Computed values

## zincblende BP [F-43m], chromium substitutional on boron, q = -1, defect density 1×10²⁰ cm⁻³, without phonon-carrier scattering
HSE06 (partly with r2SCAN force constants) + T-matrix and Boltzmann transport results
remark: the same calculation in r2SCAN missed its lab check on dopants that give free carriers; from a small supercell, whose images affect the defect strongly
mean phonon-defect scattering rate at 1.5 THz (mass perturbation only): 0.063 ns⁻¹
mean phonon-defect scattering rate at 2 THz (mass perturbation only): 0.22 ns⁻¹
mean phonon-defect scattering rate at 3 THz (mass perturbation only): 1.4 ns⁻¹
mean phonon-defect scattering rate at 4 THz (mass perturbation only): 6.6 ns⁻¹
mean phonon-defect scattering rate at 6 THz (mass perturbation only): 120 ns⁻¹
mean phonon-defect scattering rate at 8 THz (mass perturbation only): 81 ns⁻¹

## 4H-SiC [P6_3mc], chromium substitutional on carbon, 4H polytype, quasi-cubic C site, neutral charge state with 2 unpaired electrons, Cr relaxed off-site into an interstitial–vacancy-like pair, defect concentration 1 × 10²⁰ cm⁻³
PBEsol (partly with r2SCAN force constants) + T-matrix and Boltzmann transport results
remark: the same calculation in r2SCAN missed its lab check; leaves out scattering by the defect's spin or reorientation; from a small supercell, whose images affect the defect strongly
mean phonon-defect scattering rate at 2 THz (mass perturbation only): 0.18 ns⁻¹
mean phonon-defect scattering rate at 3 THz (mass perturbation only): 1.1 ns⁻¹
mean phonon-defect scattering rate at 4 THz (mass perturbation only): 4.6 ns⁻¹
mean phonon-defect scattering rate at 6 THz (mass perturbation only): 60 ns⁻¹
mean phonon-defect scattering rate at 8 THz (mass perturbation only): 90 ns⁻¹
mean phonon-defect scattering rate at 12 THz (mass perturbation only): 43 ns⁻¹

## InAs, tin substitutional on arsenic, q = +1, S = 2/2, without phonon–carrier scattering, n_def = 1×10²⁰ cm⁻³
PBEsol (partly with r2SCAN force constants) + T-matrix and Boltzmann transport results
remark: the same calculation in r2SCAN missed its lab check on dopants that give free carriers; leaves out scattering by the defect's spin or reorientation; rough, as its electronic state depends on the k-points; the host's gap nearly or wholly closes in this functional
mean phonon-defect scattering rate at 0.5 THz (mass perturbation only): 0.012 ns⁻¹
mean phonon-defect scattering rate at 1 THz (mass perturbation only): 0.44 ns⁻¹
mean phonon-defect scattering rate at 1.5 THz (mass perturbation only): 4.3 ns⁻¹
mean phonon-defect scattering rate at 2 THz (mass perturbation only): 2.2 ns⁻¹